Computed values

[r²SCAN] Au6PbTi in #12: DOS near EF (about ±0.2 eV) = 0.428 states/eV per atom
[r2SCAN+rVV10] CrNiPdPt in #10 (remark: not the ground state): DOS near EF (about ±0.2 eV) = 1.108 states/eV per atom, Fermi velocity averaged over the Fermi surface = 3.374 10⁵ m/s, spin polarization around the Fermi energy = 23.34 %, largest single-site spin moment (m_max) = 3.447 μB